Compound  Symmetry  Functional  Remark  Highest phonon wavenumber at q = 0 (without LO–TO splitting) [cm-1]
BaAl$_{2}$GeO$_{6}$  R-3, #148  SevenNet-l3i5 (machine-learned potential)  without LO-TO splitting  650
TaNi$_{4}$  I4/m, #87  EAM (force field)  without LO-TO splitting  286